r2SCAN+rVV10//rev-vdW-DF2 gives the reaction Me-amd* + O* → CH3NC(CH3)NCH2* + OH* on Ru(0001) (Me-amd: N,N'-dimethylacetamidinate) (remark: the same calculation in rev-vdW-DF2 missed its lab check) an activation barrier from the separately adsorbed reactants of 1.42 eV.

r2SCAN+rVV10//rev-vdW-DF2 gives the reaction SiCl* + H* → HCl* + Si* on Mo(321) (remark: the same calculation in rev-vdW-DF2 missed its lab check; the barrier may be far too high, as the path may not begin at the reactant's lowest pose; probably too high; only an estimate, as no saddle converged) an activation barrier from the separately adsorbed reactants of 1.83 eV.